Q: What does hybrid DFT (HSE06) give for iron substituting for carbon (FeC) in β-silicon carbide (net charge +2 e, 2 unpaired e⁻, Fe relaxed off-site as in an interstitial-vacancy complex) (remark: from a small supercell, whose images affect the defect strongly)?
A: The distance r(Fe–Si) to the 3 nearest Si atoms adjacent to Fe or to its site before relaxation is 2.15 Å, the k_stretch(Fe–Si) for the 3 nearest Si neighbouring Fe or its starting site is 12.5 eV/Å², the distance r(Fe–C) to the 3 nearest C atoms adjacent to Fe or to its site before relaxation is 2.29 Å, the k_stretch(Fe–C) for the 3 nearest C neighbouring Fe or its starting site is 2.3 eV/Å², the interatomic distance between Fe and the 4th nearest of the silicon atoms neighboring it or its starting position is 2.80 Å and the stretching constant k(Fe–Si) for the 4th nearest Si among atoms neighboring Fe or its starting site is -0.8 eV/Å².

Q: What does hybrid DFT (HSE06) give for substitutional iron (FeSi) in c-silicon (defect charge -1, spin magnetic moment 1 μ_B) (remark: rough, as its electronic state depends on the k-points)?
A: The Fe-Si bond length (3 nearest Si atoms) is 2.33 Å, the force constant k of the Fe–Si stretch (3 nearest Si atoms) is 5.7 eV/Å², the interatomic distance r(Fe–Si) to the 4th closest Si atom is 2.33 Å and the bond-stretching force constant k between Fe and its 4th closest Si atom is 6.7 eV/Å².